DFT results

BEEF-vdW run on hexagonal FeGeMn finished: density of states within about 0.2 eV of the Fermi level = 1.260 states/eV per atom, spin polarisation near the Fermi level = -53.46 %, largest spin moment on one atom = 2.835 μB
MS-B86bl run on FePdPt2 (Pmmm) finished: density of states within about 0.2 eV of the Fermi level = 0.882 states/eV per atom, mean Fermi velocity = 3.844 10⁵ m/s, spin polarisation near the Fermi level = -5.66 %, largest spin moment on one atom = 3.281 μB
DFT (r2SCAN) run on C15 Cr2Nb, [110] axis strained uniaxially by +1% finished: density of states within about 0.2 eV of the Fermi level = 1.014 states/eV per atom, energy relative to the unstrained cell = 0.654 meV/atom, uniaxial stress, positive in tension = 1.660 GPa
MS-PBEl run on CoSnV2 (Immm) finished: density of states within about 0.2 eV of the Fermi level = 0.925 states/eV per atom, mean Fermi velocity = 2.906 10⁵ m/s
SCAN run on Co3Ge4La2Ru (P-4m2) finished: density of states within about 0.2 eV of the Fermi level = 0.566 states/eV per atom, spin polarisation near the Fermi level = 13.55 %, largest spin moment on one atom = 0.929 μB
DFT-PBEsol run on CoPdRu2 (P4/mmm) finished: density of states within about 0.2 eV of the Fermi level = 1.358 states/eV per atom, mean Fermi velocity = 3.349 10⁵ m/s, spin polarisation near the Fermi level = -1.40 %, shear modulus (Hill average) = 141.7 GPa, Young's modulus (Hill average) = 364.3 GPa, elastic constant C11 = 479.6 GPa
DFT-PBEsol run on RuIr3 (Pm-3m), on the lattice of FeIr3 finished: density of states within about 0.2 eV of the Fermi level = 0.863 states/eV per atom, shear modulus (Hill average) = 300.0 GPa, Young's modulus (Hill average) = 748.1 GPa, elastic constant C11 = 796.8 GPa, elastic constant C12 = 339.9 GPa, elastic constant C44 = 360.1 GPa
AM05 run on CoFeNi2 (I4/mmm), (001) plane strained biaxially by +2.4%, remaining dimensions unchanged finished: density of states within about 0.2 eV of the Fermi level = 0.822 states/eV per atom, mean Fermi velocity = 2.938 10⁵ m/s, spin polarisation near the Fermi level = -62.01 %, largest spin moment on one atom = 2.761 μB
hybrid DFT (HSE06) run on TiRh4Zn2Ge (P4/mmm), +2% biaxial strain in the (001) plane finished: density of states within about 0.2 eV of the Fermi level = 0.241 states/eV per atom, mean in-plane stress, positive in tension = 4.374 GPa
DFT (LDA) run on Ag3Al (Pm-3m) finished: density of states within about 0.2 eV of the Fermi level = 0.285 states/eV per atom, mean Fermi velocity = 12.18 10⁵ m/s
LAK run on NiAuPd3Al (P-6m2) finished: density of states within about 0.2 eV of the Fermi level = 0.394 states/eV per atom
r2SCAN+SOC run on Al2InN2Sb (Cm) finished: density of states within about 0.2 eV of the Fermi level = 0.181 states/eV per atom
DFT-PBEsol run on AuBiNiSbSr (P4/nmm) finished: density of states within about 0.2 eV of the Fermi level = 0.369 states/eV per atom
DFT (r2SCAN) run on Hf4Ni (Ibam) finished: density of states within about 0.2 eV of the Fermi level = 0.760 states/eV per atom
PBEsol+SOC run on Cu3V (Pm-3m), using the VIr3 cell parameters finished: density of states within about 0.2 eV of the Fermi level = 0.647 states/eV per atom, largest spin moment on one atom = 2.192 μB, largest orbital moment on one atom, in size = 0.016 μB
hybrid DFT (HSE06) run on HfMoPdTi (P4mm), +2.4% biaxial strain parallel to (001) finished: density of states within about 0.2 eV of the Fermi level = 0.500 states/eV per atom, mean Fermi velocity = 5.490 10⁵ m/s